With one-shot HSE06 on r2SCAN+rVV10 orbitals and geometries, we obtain for a vacuum-separated HfO2 (100) slab containing 6 cation planes and constructed from the non-centrosymmetric orthorhombic structure (space group Pca2_1) (c-axis polarization, clean 1×2 cell, 1 substitutional La on Hf and 1 substitutional F on O per 51 Å² cell, dopants in the second layer of cations) (remark: the same calculation in r2SCAN+rVV10 missed its lab check) a segregation energy from the film's middle (negative if favorable) of -0.225 eV per La.

With r2SCAN on r2SCAN+rVV10 geometries, we obtain for an unsupported (-111) nanosheet comprising 6 cationic layers of m-Hf0.5Zr0.5O2 (P21/c) (Hf and Zr in alternate planes, with 2 H2O taken up on each face, doped with 2 La for Hf and 1 O vacancy per 44 Å² cell, dopants in the second cation layer at the face with the higher vacuum level before doping) (remark: the same calculation in r2SCAN+rVV10 missed its lab check) a segregation energy from the film's middle (negative if favorable) of -0.167 eV per La.